DFT results

crystal; symmetry; method; remark; formation energy from the elements [eV atom⁻¹]; experiment
monoclinic Pd2Au5Hg2; No. 12; DFT-PBEsol; -; -0.1; -
Mn6GeGa; Amm2; MS-PBEl; doubtful: it includes the strain energy of another functional's geometry; -0.1; -
tetragonal Zr2Ta2Rh; No. 139; PET-OMAD-S (machine-learned potential); -; -0.3; -
Au9Cu; P2/m; MS-B86bl; doubtful: it includes the strain energy of another functional's geometry; 0.0; -
Ta3Nb4N7; Amm2; hybrid DFT (HSE06); -; -1.3; -
monoclinic La4RuZn2; No. 12; hybrid DFT (HSE06); doubtful: it includes the strain energy of another functional's geometry; -0.3; -
tetragonal RuRhPt2Co2Al6; No. 107; WC; doubtful: it includes the strain energy of another functional's geometry; -0.8; -
tetragonal silver gallium disulfide; -; SevenNet-l3i5 (machine-learned potential); -; -0.5; formation enthalpy = -302.8 kJ/mol (298 K, EMF)
tetragonal tin(II) oxide; -; rev-vdW-DF2; -; -1.5; formation enthalpy = -1.48 eV/atom (tetragonal)
orthorhombic TiTaPtAl3; No. 38; DFT-PBEsol; -; -0.5; -
Y2In4O9; Cm; SevenNet-l3i5 (machine-learned potential); -; -2.2; -
Pt3Al2; P63/mmc; DFT (r2SCAN); -; -0.9; -